Crystal	Method	Remark	Result
Ga diffusion along the Σ7 (321)[-111] symmetric tilt grain boundary in fcc Au	DFT-PBEsol	the same calculation in r2SCAN missed its lab check	energy penalty for substitutional occupancy by Ga relative to its most stable state there 0.00 eV; energy of the Ga–vacancy complex on Au sites above the most stable Ga configuration there 0.36 eV; energy difference between the Ga interstitial or interstitialcy and the most stable state of Ga there 0.38 eV
Ga diffusion in the Σ9 symmetric tilt grain boundary of fcc Al with (221) boundary plane and [1-10] tilt axis	DFT-PBEsol	the same calculation in r2SCAN missed its lab check	energy penalty for substitutional occupancy by Ga relative to its most stable state there 0.00 eV; energy of the Ga–vacancy complex on Al sites above the most stable Ga configuration there 0.54 eV; energy difference between the Ga interstitial or interstitialcy and the most stable state of Ga there 0.44 eV